Formula, Space group, System, Functional, Remark, Result
"TiN(111), with a full layer of O in the places of the next N, after adsorbing 3.2 F per nm²", -, "reaction 1/2 F2(g) → F(surface), A = 0.93 nm² per surface cell", RPBE//r2SCAN+rVV10, "not checked against measurements; a rebuilt layer, which a real surface needn't reach", average reaction energy from zero to this coverage -4.08 eV
the aqueous equilibrium [Ni(H2O)6]²⁺ + CN⁻ ⇌ [Ni(CN)(H2O)5]⁺ + H2O, -, "ligand, in any protonation state: cyanide", ωB97M-V/SMD//B3LYP-D4 with 12 explicit outer waters, this method missed its lab check; the method's mean absolute error on like measurements is 1.8 log units, log₁₀ K_bind (25 °C) 9.8; standard Gibbs free energy of reaction at 25 °C -55.9 kJ mol⁻¹
indium(III) phosphide, -, "point defect Bi_P, electrically neutral", r2SCAN, -, separation between the bismuth atom and each of its 4 nearest indium atoms 2.81 angstrom; Bi–In bond-stretching stiffness for each of the 4 In atoms closest to Bi 6.1 eV/Å²
A-lanthana, -, "point defect B_O, 1a Wyckoff site, 6 La + 6 O neighbours at a mean 2.94 Å, growth conditions most favourable to the defect, Δμ_B = -0.77 eV, Δμ_O = -6.12 eV", r2SCAN with HSE06 band edges, an unsure finite-size correction; not checked against measurements, defect formation energy at the valence band maximum (q = +5) -14.18 eV; ΔHf (EF = E_VBM + Eg/2) -0.97 eV
gas-phase reaction Te(NEt2)2 + H2O → Te(NEt2)(OH) + HNEt2, -, -, transition-state theory on ωB97M-V//PBE0-D3(BJ), not checked against measurements; the barrier from the reactants' complex may be much higher, log10 of the reaction frequency per molecule (s⁻¹) in 100 Pa of co-reactant at 200 °C -1.9; log10 of the reaction frequency per molecule (s⁻¹) in 100 Pa of co-reactant at 300 °C -1.2; log10 of the reaction frequency per molecule (s⁻¹) in 100 Pa of co-reactant at 400 °C -0.7
nickel disilicide, "Fm3̄m, #225", "(210) surface, outer planes as cut: Si2/Ni/Si2/Ni at depths of 0.0/0.6/1.2/1.8 Å", RPBE//rev-vdW-DF2, not checked against measurements, γ_surf (at mid-range chemical potentials) 1.04 J/m^2
gas-phase dissociation AlMe(OtBu) → Al(OtBu) + CH3, -, -, PBE0-D3(BJ)//ωB97X-D3(BJ), not checked against measurements, dissociation energy at 0 K 1.46 eV
amorphous InGaZnO_x (In/Ga/Zn molar ratio 5/1/3), -, "Zn atom (neighbours O at 1.94, 2.00, 2.02 and 2.21 Å; H at 1.69 Å; nearest metal In at 2.91 Å; 1.69 Å from the defect) at interstitial H (charge 0; as H on metal; nearest metals Zn at 1.7 Å, In at 2.2 Å, Zn at 2.6 Å, Ga at 3.0 Å and Ga at 3.2 Å)", HSE06 on r2SCAN geometries, a learned potential made the glass; the structure isn't a minimum in HSE06; the isotropic part lacks core polarization; this form is never the stable one in HSE06, isotropic part of the ⁶⁷Zn hyperfine interaction -44.6 MHz; ⁶⁷Zn hyperfine principal value (smallest in magnitude) -23.4 MHz; ⁶⁷Zn hyperfine principal value (intermediate in magnitude) -49.5 MHz; largest-magnitude principal value of the ⁶⁷Zn hyperfine tensor -60.9 MHz
amorphous InGaZnO_x (In/Ga/Zn molar ratio 1/2/1), -, "Zn atom (bonded to 4 O; 2.83 Å from the defect) at interstitial H (charge -1; as H on metal; nearest metals Zn at 1.8 Å, In at 1.9 Å, Zn at 2.8 Å, Ga at 3.0 Å and Zn at 3.2 Å)", r2SCAN, "not checked against measurements; a learned potential made the glass; usually not the lowest form at this charge; includes a lasting rearrangement of the glass; without the cell's charged background, about 0.2 eV higher per unit of positive charge; with the core hole its sign may differ", "Zn 1s binding energy shift in the initial-state approximation, relative to the Zn mean in the pristine film -0.32 eV; initial-state chemical shift of the Zn 1s XPS binding energy from the same atom's defect-free value 0.11 eV"
amorphous InGaZnO_x (In/Ga/Zn molar ratio 4/1/1), -, "O atom (bonded to 3 In and 1 Zn; 3.80 Å from the defect) at an O vacancy holding one H (charge +1; as H on metal; the missing O was bonded to 3 In and 1 Zn; nearest metals Zn at 1.9 Å, In at 2.1 Å, In at 2.2 Å, In at 2.4 Å and In at 3.6 Å)", r2SCAN, "not checked against measurements; a learned potential made the glass; without the cell's charged background, about 0.2 eV higher per unit of positive charge; with the core hole its sign may differ", "O 1s binding energy shift in the initial-state approximation, relative to the O mean in the pristine film 0.33 eV; initial-state chemical shift of the O 1s XPS binding energy from the same atom's defect-free value -0.10 eV"
interstitial O in a non-crystalline In-Ga-Zn mixed oxide (In:Ga:Zn = 2:1:2 by moles of metal), -, "at a site where it rests at charge 0 as a peroxide ion, with O bonded to Ga at 1.93 Å, In at 2.32 Å, In at 2.50 Å, and O bonded to Ga at 1.99 Å, Zn at 2.05 Å", HISS, "a learned potential made the glass; not checked against measurements, and a related check on crystals missed; a single hole may be bound too weakly; one site in one model; includes a lasting rearrangement of the glass", effective Hubbard correlation energy U of the defect -0.99 eV
hydroxylated (1̄11) face of monoclinic-phase ZrO₂ bearing 4.5 bridging OH groups per square nanometer, -, "O atom (bonded to C, and to Zr of the surface; accepting an H bond from O) of intact adsorbed acetylacetone (enol), surface coverage 0.75 nm⁻²", r2SCAN+rVV10, "at best metastable, as a reacted form is lower; a bond of the surface opens", d(O–C) 1.38 angstrom; O(adsorbate)-Zr(surface) bond distance 2.13 angstrom; r(H···A) as hydrogen-bond acceptor from O–H 1.50 angstrom; vertical position with respect to the top non-H surface atom prior to adsorption 0.4 angstrom
[Pb(HO₂)(H₂O)₄]⁺(aq), -, "roughly square pyramidal, singlet, ligand bound by 1 O, protonated at O; ligand, in any protonation state: peroxide", ωB97M-V/SMD//B3LYP-D4 with no outer waters, -, IAO-derived charge on the lead atom 1.29 e; total IAO charge on coordinated HO₂ -0.68 e; mean IAO fragment charge per aquo ligand 0.10 e; max q_IAO(H) 0.426 e
H-terminated Si(100)-(2×1) with one H per dimer atom, -, "reaction Si-H* + MoO2Cl2 → Si-Cl* + MoHO2Cl (ligand's swap with surface hydrogen), lateral cell area of 1.18 nm²", r2SCAN+rVV10, -, "ΔZPE‡ (transition state minus adsorbed state) -0.02 eV; zero-point vibrational contribution to the energy of the activated complex, relative to the separated reactants 0.00 eV; change in zero-point energy on adsorption, before reaction 0.02 eV; ZPE contribution to the overall reaction energy, with reactants and products both at infinite separation -0.02 eV"
"hydroxylated monoclinic HfO2(-111), with 2.3 terminal OH and 2.3 bridging OH per nm²", -, "C atom (in C2H7OSi; bonded to 3 H and Si; one of 2 alike) of the adsorbed product of the step O-SiMe2(NMe2)* + H2O → O-SiMe2(OH)* + HNMe2 (earlier: SiMe2(NMe2)2 binds at O-H and loses NMe2 as HNMe2), coverage 0.76 per nm²", r2SCAN ΔSCF on r2SCAN+rVV10 geometries, not checked against measurements; the product may have lower forms, C 1s core-level binding energy minus that of C bonded to 3 H and one Si in SiMe2(NMe2)2(g) -0.27 eV; initial-state C 1s binding-energy shift vs. C bound to 3 H and Si in gas-phase bis(dimethylamino)dimethylsilane 0.71 eV; relaxation part of the C 1s BE shift with respect to C bonded to 3 H and one Si in gas-phase BDMADMS -0.98 eV
homolytic cleavage of the Sr–S bond in gaseous SrS, -, -, PBE0-D3(BJ)//ωB97X-D3(BJ), not checked against measurements, dissociation energy at 0 K 3.66 eV
GeSi3, P-4m2, "Ag on Ge's site, an ordered alloy", r2SCAN, "this charge state isn't settled; may be far off, from a poor partition", Bader charge of the Ag atom in charge state +1 -0.44 e; Bader charge of the Ag atom in charge state -1 -0.54 e
La substituting for Hf paired with an O vacancy at the 180° domain wall on (010) in polar orthorhombic (Pca2₁) HfO₂, -, "same sign of tetragonal distortion in both domains, no polar-layer offset, defect of charge +1 at fractional coordinates (0, 0, 0) and (0.25, -0.25, -0.25) of the paraelectric parent, 3-coordinated oxygen site, wall area 53 Å² per defect", PBEsol on r2SCAN+rVV10 geometries, "not checked against measurements; the defect's form is only metastable; uncorrected for its images' field, which can attract the wall; the defect changes its form as the wall passes", magnitude of the defect energy difference between the two domains 0.408 eV
zircon-type ZrSiO₄, -, "point defect V_Zr, charge -3, spin 1/2, about Cs symmetry, nucleus: O with 1 Si at 1.69 Å and 1 Zr at 2.37 Å, with the most spin", HSE06, this charge is never the stable one; the state is in doubt, "a_iso(¹⁷O) -38.8 MHz; oxygen-17 anisotropic hyperfine constant b, defined by A∥ = a + 2b -130 MHz; ¹⁷O quadrupole coupling constant -14.8 MHz; EFG asymmetry (Vxx − Vyy)/Vzz 0.35; integrated spin magnetization in the atom's Voronoi volume 0.888 electrons; s-projected spin magnetization within the atom's PAW sphere 0.011 electrons"
OH-terminated amorphous Al₂O₃ (7.2 OH nm⁻²), -, "reaction [C4H9O3P]H* + MoOCl4 → [C4H9O3P]MoOCl3* + HCl at a full inhibitor layer of butylphosphonic acid (bound by BuPO3H2 + OH* → PC4H10O3* + H2O; 5.4 per nm²), less one molecule per cell,, slab cell with a surface area of 1.11 nm²", r2SCAN+rVV10, not checked against measurements; one patch of a glass that a learned potential made; the reference layer relaxed to a lower form; the slab has a lower form, energy of the transition state with respect to the separated reactants 0.27 eV; surface reaction barrier starting from the adsorbed state 1.27 eV
the reaction BHF2* → BHF* + F* on W(110), -, -, r2SCAN+rVV10//rev-vdW-DF2, the same calculation in rev-vdW-DF2 missed its lab check, energy barrier for the surface reaction from the adsorbed initial state 0.36 eV; ETS − E(gas-phase reactant) -1.20 eV
CHCCH* → CHC* + CH* over the Si-terminated (011) facet of PtSi (b < a < c), -, -, harmonic transition-state theory on rev-vdW-DF2, this method missed its lab check on barriers; the surface itself rearranges, "log10 of the reverse rate constant in s⁻¹ at 300 °C, per site at unit coverages 1.8"
"Hf₀.₅Zr₀.₅O₂ in the monoclinic P21/c structure, Sn content 6.25% of cation sites, uncompensated oxygen-vacancy content 1.56% of oxygen sites", -, "fully relaxed, single Hf₁₅Zr₁₅Sn₂O₆₃ SQS", r2SCAN+rVV10, -, density ρ 7.936 g/cm³; effective frequency of the polar phonons 340 cm-1
the reaction Co(iPr-amd)2* + O* → Co(CH3CH(CH2)NC(CH3)NCH(CH3)CH3)(iPr-amd)* + OH* on Co(0001), -, "iPr-amd: N,N'-diisopropylacetamidinate", optB88-vdW//rev-vdW-DF2, this method puts whole depositions too far uphill, ΔrE for separately adsorbed species -0.07 eV